r2SCAN+rVV10 gives a free-standing (-101) film of 8 cation layers cut from monoclinic (P21/c) Hf0.5Zr0.5O2 (Hf and Zr in alternate planes, with 3 NH3 taken up on each face per 35 Å² cell) (remark: not checked against measurements) a change from the bulk in the spacing between cation layers 1 and 2 (counted from the surface, mean of both faces) of -4.3 %, a change from the bulk in the spacing between cation layers 2 and 3 (counted from the surface, mean of both faces) of 2.8 %, a change from the bulk in the spacing between cation layers 3 and 4 (counted from the surface, mean of both faces) of 0.7 % and a change from the bulk in the spacing between cation layers 4 and 5 (counted from the surface, mean of both faces) of 0.4 %.